Calculated properties

formula	case	method	remark	result
a free-standing (112) film of 8 cation layers cut from tetragonal (P42/nmc) ZrO2	indexed on a 3.6 × 3.6 × 5.2 Å cell, with 1 × (O added as a peroxide) on each face per 37 Å² cell	one-shot HSE06 on r2SCAN+rVV10 orbitals and geometries	not checked against measurements; the k-mesh can miss a band edge	χ (bulk CBM, two-surface average) 2.38 eV
freestanding Al₂O₃ thin film with (2̄01) surfaces and 6 cation layers derived from the bulk θ structure (C2/m)	indices in the a, b, c = 11.8, 2.9, 5.6 Å setting, adsorbate-free	HSE06 on r2SCAN+rVV10 geometries	not checked against measurements; the k-mesh can miss a band edge	χ (bulk CBM, two-surface average) 2.44 eV
a free-standing (-101) film of 8 cation layers cut from monoclinic (P21/c) Hf0.5Zr0.5O2	Hf and Zr in alternate planes, with 3 HCl taken up on each face per 35 Å² cell	one-shot HSE06 on r2SCAN+rVV10 orbitals and geometries	not checked against measurements; sensitive to the arrangement of H; the k-mesh can miss a band edge	χ (bulk CBM, two-surface average) 3.73 eV
substrate-free film of 8 cation planes cut parallel to (100) from a halite-type MgO crystal (Fm-3m)	-2% in-plane biaxial strain, unpassivated	HSE06 on r2SCAN+rVV10 geometries	not checked against measurements; the k-mesh can miss a band edge	χ (bulk CBM, two-surface average) -0.88 eV
unsupported ultrathin film of rutile-phase SnO₂ (P42/mnm) consisting of 6 cation planes parallel to (101)	without adsorbed species	r2SCAN+rVV10	not checked against measurements; the k-mesh can miss a band edge	χ (bulk CBM, two-surface average) 6.01 eV
M-phase (P21/c) HfO₂ (010) film with 12 layers of metal ions and vacuum on both sides	without adsorbed species	one-shot HSE06 on r2SCAN+rVV10 orbitals and geometries	not checked against measurements; the k-mesh can miss a band edge	χ (bulk CBM, two-surface average) 3.23 eV
a free-standing (001) film of 6 cation layers cut from anatase (I41/amd) TiO2	bare	one-shot HSE06 on r2SCAN+rVV10 orbitals and geometries	not checked against measurements; one-shot gaps come out too wide in this compound; the k-mesh can miss a band edge	average electron affinity (EA) of the top and bottom surfaces 3.77 eV; calculated Eg (counting any surface states) 3.7 eV
unsupported slab model of β-Ga₂O₃(2̄01) built from 6 cation layers of the C2/m crystal	12.2 × 3.0 × 5.8 Å cell setting, 2×1 lateral supercell, uptake of 4 HF per 45 Å² of each surface	r2SCAN+rVV10	not checked against measurements; sensitive to the arrangement of H; the k-mesh can miss a band edge	χ (bulk CBM, two-surface average) 3.88 eV
free-standing (100) film of 5 cation layers cut from body-centred tetragonal (P42/mnm) AlN	indices in the a, b, c = 5.3, 5.3, 3.1 Å setting, adsorbate-free	r2SCAN+rVV10	not checked against measurements; the k-mesh can miss a band edge	χ (bulk CBM, two-surface average) 1.72 eV
free-standing (100) film of 6 cation layers cut from body-centred tetragonal (P42/mnm) ZnO	indices in the a, b, c = 5.5, 5.5, 3.3 Å setting, adsorbate-free	r2SCAN+rVV10	not checked against measurements; the k-mesh can miss a band edge	χ (bulk CBM, two-surface average) 4.92 eV